At the HSE06 level, Lu3O (P63/mcm) ((10-10) biaxial strain, ε = +1.6%) shows a mean atomic volume of 22.5 Å³/atom. According to PBEsol, Sr3NiN3 (Cmcm) (remark: doubtful: two programs disagree under PBEsol) has a largest local magnetic moment (spin contribution) of 0.369 μB.